Simulation summary

| Compound | Symmetry | Method | Valence band complexity factor N<sub>v</sub>*K* from HSE06 | HSE06 hole effective mass along the lightest direction [m_0] | HSE06 hole effective mass along the heaviest direction [m_0] | Smallest HSE06 direct gap between the top two valence bands near the band edge [eV] | Assured hole Fermi surface complexity factor (HSE06) | Assured DOS mass m<sub>d</sub>* for holes from HSE06 [m_0] |
|---|---|---|---|---|---|---|---|---|
| orthorhombic BaCdO<sub>2</sub> | Pnma | HSE06 hybrid DFT | 3.4 | 0.67 | 6.29 | 0.00 | 2.8 | 2.80 |